{"compound": "trigonal GaB2NAs2", "space_group": "P3m1", "method": "MS2", "remark": "doubtful: it includes the strain energy of another functional's geometry", "energy of formation [eV per atom]": -0.24}